Simulation summary

r²SCAN+rVV10 predicts that the (10-2) face of K2Hf3Pd9As3P4 (Pm) (remark: perhaps lowered by a distortion) has a γ_surf of 1.1 J m⁻². DFT-r2SCAN gives the (100) face of ReOs3Ir3 (Pbcm) a γ_surf of 3.5 J m⁻². DFT-r2SCAN gives the (10-2) face of NiRuSi2 (P2_1) (non-spin-polarized) a γ_surf of 2.0 J m⁻². DFT-r2SCAN gives the (10-13) surface of PaPt3 (P63/mmc) a γ_surf of 1.7 J m⁻². DFT-r2SCAN predicts that the (1-10) face of Zn15Hf16RuO48 (P1) has a γ_surf of 1.6 J m⁻². DFT-r2SCAN gives the (21-1) surface of B6AsP5 (C2) a γ_surf of 2.0 J m⁻². r²SCAN+rVV10 gives the (10-14) surface of CsScS2 (R-3m) a γ_surf of 0.4 J m⁻². DFT-r2SCAN predicts that the (20-1) surface of NaTiSi2O6 (C2/c) has a γ_surf of 1.1 J m⁻². DFT-r2SCAN predicts that the (2-1-11) face of YAgF4 (P3) has a γ_surf of 0.6 J m⁻². DFT-r2SCAN predicts that the (110) face of FeGeSi30 (P1) (non-spin-polarized) (remark: may be polar) has a γ_surf of 1.5 J m⁻². r²SCAN+rVV10 predicts that the (0001) surface of Ag3Cl4 (R-3m) has a γ_surf of 0.1 J m⁻². DFT-r2SCAN predicts that the (001) face of Co3NiPt4 (P4mm) has a γ_surf of 1.8 J m⁻².